{"compound": "Mg2CdO3(10-10)", "space_group": "P-3m1", "system": "slab thickness = 10.6 Å", "method": "PET-OMat-S (machine-learned potential)", "surface energy [J/m²]": 2.2}
{"compound": "Be2YNbSi2", "space_group": "P-3m1", "system": "neutral missing Y atom, 24-atom simulation cell", "method": "RPBE", "density of states within about 0.4 eV of the Fermi level [states/eV per atom]": 0.327}